Simulation summary

formula; space group; theory; remark; energy relative to the composition-weighted average of La₂Pt₆Zn and La₂Ir₆Zn in their P-3m1 forms [meV/atom]
La₂Ir₂Pt₄Zn; #12; LDA; doubtful: it includes the strain energy of another functional's geometry; 52.64